Calculated properties

trigonal AlGa5P6 (P3m1), neutral V_Ga defect (site 1 of 5), vs. pure elements, 48 atoms/cell by LDA (remark: doubtful: it includes the strain energy of another functional's geometry) => defect formation enthalpy ΔH_f 4.32 eV